Computed values

slab model of the tetragonal HfO2 (001) surface (P42/nmc, free-standing, 6 cation layers), ε∥ = +3% (biaxial), both faces clean, symmetry constraints on, (hkl) in the 3.6 × 3.6 × 5.2 Å setting by HSE06 on r2SCAN+rVV10 geometries (remark: this method missed its lab check; keeps its phase only while its symmetry is held; the k-mesh can miss a band edge) => ionization energy from the bulk VBM averaged over both surfaces 8.65 eV
slab model of the tetragonal ZrO2 (101) surface (P42/nmc, free-standing, 5 cation layers), hkl for a 3.6 × 3.6 × 5.2 Å cell, 1 O_ads (peroxo) per 45 Å² cell per side by r2SCAN+rVV10 (remark: the same calculation in HSE06 missed its lab check; the k-mesh can miss a band edge) => ionization energy from the bulk VBM averaged over both surfaces 8.19 eV